| crystal | space group | case | functional | remark | formation energy E_f [eV] |
|---|---|---|---|---|---|
| Sr2YRh4Sb3 | P-4m2 | neutral Sr vacancy, 30-atom cell, from the pure elements | GGA-PBEsol | - | 3.17 |
| La2LiSbO6 | No. 14 | v_Li (q = 0), 40-atom cell, from the pure elements | SevenNet-0 (machine-learned potential) | - | 3.65 |
| WMo3Se7Te | Pm | neutral W-on-Mo antisite (next to 6 Se), 24-atom cell, from the pure elements | r²SCAN+rVV10 | - | 0.44 |
| manganese pyrovanadate | No. 2 | Va_O (q = 0) (4-fold site), 66-atom cell, from the pure elements | r²SCAN | - | 4.27 |
| PtGeTe | No. 29 | Te_Ge (q = 0), 24-atom cell, from the pure elements | r²SCAN | - | 1.27 |
| ZnPd4Ca2Sb3 | No. 115 | v_Sb (q = 0) (4-fold site), 30-atom cell, from the pure elements | r²SCAN | - | 2.08 |
| In3YN4 | No. 221 | v_In (q = 0), 32-atom cell, from the pure elements | GGA-PBEsol | - | 3.79 |
| WTiZr3Si3 | No. 188 | Ti_W (q = 0), 32-atom cell, from the pure elements | HSE | doubtful: it includes the strain energy of another functional's geometry | -1.25 |
| In8CuAg3 | No. 89 | Ag_i (q = 0), 24-atom cell, from the pure elements | r²SCAN | - | 0.77 |
| BiSc5Te4 | No. 71 | Bi_Sc (q = 0) (site 2 of 3), 30-atom cell, from the pure elements | DFT-LDA | doubtful: it includes the strain energy of another functional's geometry | 2.45 |
| CuTi3 | No. 123 | v_Ti (q = 0) (next to 4 Cu and 8 Ti), 32-atom cell, Cu-rich | PET-OMAD-S (machine-learned potential) | - | 1.81 |
| LaRbS2 | No. 166 | v_Rb (q = 0), 28-atom cell, from the pure elements | DFT-LDA | doubtful: it includes the strain energy of another functional's geometry | 3.87 |
| Cu6AgCo | No. 123 | Co_Ag (q = 0), 32-atom cell, from the pure elements | PET-OMat-S (machine-learned potential) | - | 0.52 |
| Hg2PdRb2Cl8 | No. 12 | Hg_Rb (q = 0), 26-atom cell, from the pure elements | rMS-RPBEl | doubtful: it includes the strain energy of another functional's geometry | 4.28 |
| Al6Ni3Co2Ru | No. 107 | v_Co (q = 0) (14-fold site), 24-atom cell, from the pure elements | r²SCAN | - | 0.98 |
| ReVMo2Te8 | No. 44 | Va_Te (q = 0) (site 2 of 4), 24-atom cell, from the pure elements | rVV10 | doubtful: the cell, or its vacuum, may be too small for this result | 1.71 |
| In4ZnCdO8 | No. 12 | v_In (q = 0) (6-fold site), 28-atom cell, from the pure elements | HSE | doubtful: it includes the strain energy of another functional's geometry | 9.81 |
| Mo2W2GeSi7 | No. 8 | v_Mo (q = 0), 36-atom cell, from the pure elements | GGA-PBEsol | - | 3.50 |
| Ga4P3Sb | R3m | neutral P vacancy (site 2 of 3), 32-atom cell, from the pure elements | r²SCAN | doubtful | 3.36 |
| AlCaB3O7 | No. 67 | v_B (q = 0) (site 1 of 2), 48-atom cell, from the pure elements | GGA-PBEsol | - | 11.24 |
| PbSrBa2Se4 | No. 10 | v_Se (q = 0) (next to 3 Ba, 2 Pb and 1 Sr), 32-atom cell, from the pure elements | HSE | doubtful: it includes the strain energy of another functional's geometry | 3.87 |
| TiTa2W5 | I4/mmm | neutral Ti vacancy, 32-atom cell, from the pure elements | PET-OMAD-S (machine-learned potential) | - | 4.32 |
| Cr4CoCuS8 | No. 216 | v_Cr (q = 0), 28-atom cell, from the pure elements | GGA-PBEsol | doubtful | 3.15 |
| Hf3S2Se2Te2 | No. 5 | S_Te (q = 0), 27-atom cell, from the pure elements | r²SCAN+D3(BJ) | - | -1.33 |